DFT results

Compound; System; Theory; Remark; Quadrupole coupling C_Q of ²H [MHz]; Field-gradient asymmetry η
low-density a-InGaZnO4 model with ρ = 4.75 g·cm⁻³; "H atom (neighbours Zn at 1.72 Å (which has 3 O), In at 2.20 Å (5 O), In at 2.21 Å (5 O); nearest O at 2.37 and 2.64 Å) at interstitial H (charge -1; as H on metal; nearest metals Zn at 1.7 Å, In at 2.2 Å, In at 2.2 Å, Ga at 2.9 Å and In at 3.3 Å)"; HSE06 on r²SCAN geometries; "such values missed their lab check, which had only other elements; a learned potential made the glass; usually not the lowest form at this charge; includes a lasting rearrangement of the glass"; 0.047; 0.43